* surface obtained by adding 2.5 F atoms per nm² to bare Mo(100), recoil ejection of MoF from the surface, MoF with its shared ligands kicked outward normal to the surface, its Mo bonded to 9 surface Mo atoms and its F atoms making 1 bonds to surface Mo, Mo 1.67 Å under the uppermost atom, 0.79 nm², 0 K, one run at 7.908 eV recoil: r²SCAN molecular dynamics magnetic moment within the MoF's atomic spheres (at 167.4 fs) 3.90 μB, magnetic moment within the MoF's atomic spheres (at 216.43 fs) 3.92 μB